We ran DFT-r2SCAN on In2ZnNi2 in P-3m1, no. 164 and found that its resistivity times mean free path along worst axis is 13.4 ×10⁻¹⁶ Ω m².
We ran DFT-r2SCAN on Ba2PuO6H in P1, no. 1 and found that its net moment is 0.10 μB per atom.
We ran DFT-r2SCAN on Rh2Mg3 in I4/mmm, no. 139 and found that its states at the Fermi level is 0.36 per eV per atom.
We ran DFT-r2SCAN on AlIrCaSi2 in I-4m2, no. 119 and found that its elastic constant (C11) is 198 GPa, its elastic constant (C12) is 70.7 GPa, its elastic constant (C13) is 86.2 GPa, its elastic constant (C33) is 245 GPa, its elastic constant (C44) is 83.9 GPa and its elastic constant (C66) is 56.1 GPa.
When V2CuAl in I4/mmm is calculated with DFT-r2SCAN, the resistivity times mean free path along worst axis is 14.8 ×10⁻¹⁶ Ω m².
When Pd2CaBa2 in Immm, no. 71 is calculated with DFT-r2SCAN, the mean Bader basin volume (Ba) is 33.0 Å³, the mean Bader basin volume (Ca) is 19.7 Å³ and the mean Bader basin volume (Pd) is 38.8 Å³.
We ran r²SCAN+U+rVV10 on Fe2BiSi2O9 in P1, no. 1 and found that its electron mass within layers is 6.1 m_e, its electron density of states mass is 5.3 m_e, its effective density of conduction states at 300 K is 3e+20 per cm³, its distance to the next conduction band of its spin is 1.73 eV, its distance to the conduction bottom of the other spin is 1.28 eV and its hole mass is 9.3 m_e.
When PdSi64 in P-43m is calculated with DFT-HSE06, the computed band gap is 1.12 eV.
When Rh5TiHf2 in Pbam, no. 55 is calculated with DFT-r2SCAN, the absorption of a small sphere in water (400 to 700 nm) is 11 μm²/μm³ and the absorption of a small sphere in water (700 to 1350 nm) is 4.5 μm²/μm³.
We ran DFT-r2SCAN on Pu2BrF4 in R-3m, no. 166 and found that its states at Fermi level with spin-orbit coupling is 1.26 per eV per atom.
When Mn2La2O7 in Fd-3m, no. 227 is calculated with r²SCAN + spin-orbit coupling, the spin magnetisation is 0.51 T.
We ran r²SCAN+rVV10 on C3H10Cl2N2 in P2_1/c, no. 14 and found that its computed band gap is 5.32 eV.
We ran DFT-r2SCAN on Ag2Mg4La in Cmmm, no. 65 and found that its energy of formation is -0.18 eV per atom.
When TiCr3Ag3S8 in Cm, no. 8 is calculated with DFT-r2SCAN, the nearest neighbours (Ti–S) is 2.33 Å, the nearest neighbours (Cr–S) is 2.38 Å and the nearest neighbours (Ag–S) is 2.41 Å.
When CuNi2Zr2 in P4/mbm, no. 127 is calculated with DFT-r2SCAN, the interband ε2 (0.5 eV) is 73, the interband ε2 (0.75 eV) is 56, the interband ε2 (1 eV) is 34, the interband ε2 (1.25 eV) is 25, the interband ε2 (1.5 eV) is 21 and the interband ε2 (2 eV) is 21.
We ran DFT-r2SCAN on PdTi6Sb2 in P-62m, no. 189 and found that its states at Fermi level with spin-orbit coupling is 0.78 per eV per atom.
When Ta5As4 in I4/m, no. 87 is calculated with DFT-r2SCAN, the colour CIELAB (L*) is 75, the colour CIELAB (a*) is 0.00, the colour CIELAB (b*) is 3 and the colour CIELAB (C*) is 3.
When cubic CsHgCl3 in Pm-3m is calculated with r²SCAN+rVV10, the states at the Fermi level per eV per atom of its element (Hg 5d) is 0.037 and the states at the Fermi level per eV per atom of its element (Cl 3p) is 0.049.
We ran DFT-r2SCAN on In8Sn3 in C2/m and found that its width of hyperbolic range is 0.00 eV and its mean interband ε2 from 800 to 2500 nm is 52.
When Ta4HfB6 in Cmmm, no. 65 is calculated with DFT-r2SCAN, the electrons per atom (filled shells, Hf 5d) is 3.1, the band centre from the Fermi level (filled shells, Hf 5d) is -4.47 eV, the electrons per atom (filled shells, Ta 5d) is 3.9, the band centre from the Fermi level (filled shells, Ta 5d) is -3.52 eV, the electrons per atom (filled shells, B 2p) is 2.5 and the band centre from the Fermi level (filled shells, B 2p) is -5.07 eV.
We ran DFT-r2SCAN on Cr8CoCu3Se16 in P-4m2, no. 115 and found that its mean Bader basin volume (Cu) is 14.9 Å³, its mean Bader basin volume (Co) is 14.2 Å³, its mean Bader basin volume (Cr) is 10.6 Å³ and its mean Bader basin volume (Se) is 26.1 Å³.
When PbCu(SO4)(OH)2 in P21/m is calculated with r²SCAN+rVV10, the elastic constant (C11) is 88.1 GPa, the elastic constant (C12) is 25.5 GPa, the elastic constant (C13) is 30.5 GPa, the elastic constant (C22) is 112 GPa, the elastic constant (C23) is 35.7 GPa and the elastic constant (C33) is 90.9 GPa.
We ran r²SCAN+U on MnMg2O3 in P-3m1, no. 164 and found that its net moment is 0.00 μB per atom.
We ran r²SCAN+U+rVV10 on AuNiCs2Br6 in I4/mmm, no. 139 and found that its hole mass (in the ab plane) is 0.31 m_e.
When Al3Ta2 in C2/m, no. 12 is calculated with DFT-r2SCAN, the elastic constant (C46) is -7.0 GPa.
We ran r²SCAN+U on CrCs2P3O10 in P2_1/c, no. 14 and found that its net moment is 0.00 μB per atom.
When InZn2AgSr in Imm2, no. 44 is calculated with DFT-r2SCAN, the width of hyperbolic range is 0.00 eV and the mean interband ε2 from 800 to 2500 nm is 31.
When ZrCuKCl6 in P-31c, no. 163 is calculated with r²SCAN+rVV10, the field gradient Vzz (Cl) is -4.69 ×10²¹ V/m², the field gradient's asymmetry (Cl) is 0.89, the quadrupole coupling size (Cl) is 9.26 MHz and the highest NQR line (Cl) is 5.20 MHz.
We ran r²SCAN+U+rVV10 shifted to the HSE06 gap on NiSiF6·6H2O in R-3, no. 148 and found that its onset of direct absorption at 1 per μm is 7.54 eV, its computed onset above band gap is 0.77 eV, its onset of direct absorption at 10 per μm is 7.61 eV, its direct absorption at 589 nm is 0.00 per μm and its efficiency of an ideal solar cell 0.5 μm thick by direct absorption is 0.0 %.
When NaLuS2 (sodium lutetium sulfide) in R-3m, no. 166 is calculated with DFT-r2SCAN, the mean electron mass is 0.53 electron masses.
We ran DFT-r2SCAN on BaAu2GaGe in I-4m2 and found that its computed band gap is 0.00 eV.
We ran DFT-r2SCAN on GaCuBa2 in P2_1/m, no. 11 and found that its nearest neighbours (Cu–Ga) is 2.43 Å and its nearest neighbours (Ba–Cu) is 3.24 Å.